Simulation summary

Crystal	Symmetry	Case	Theory	Theoretical band gap [eV]	experiment
ilmenite MgO3Sn	-	-	PBEsol	2.69	MgO3Sn (phase not stated): optical gap 3.38 eV (film, direct allowed, spray-deposited from 1:1 Mg:Sn solution, annealed at 500 C, Tauc plot)
(001) IrRhTi2 surface	Cmcm	4.3 Å thick	r2SCAN	0.00	-
(110) AgInZr2 surface	P4/mmm	8.8 Å thick	PBEsol	0.00	-
(010) AgCa4CuN2 surface	Amm2	7.0 Å thick	r2SCAN	0.00	-
(100) CaGa3Ir surface	I4mm	4.2 Å thick	HSE06	0.00	-
In2GaAl2As5	Imm2	(010) surface, 4.1 Å film	HISS+SOC	2.47	-
Cd2Te3Zn	C2	-	HISS+SOC	1.67	-
(110) CaHf4Zn5 surface	P4/mmm	7.0 Å thick	PBEsol	0.00	-
PtRh4V3	Amm2	-	BEEF-vdW	0.00	-
(110) Co4NiPt surface	Pmm2	4.1 Å thick	HSE06	0.00	-
CdTe2Zn	Pmc21	-	TASK	2.16	-
YCu2P2	P4/nmm	-	PBEsol	0.00	-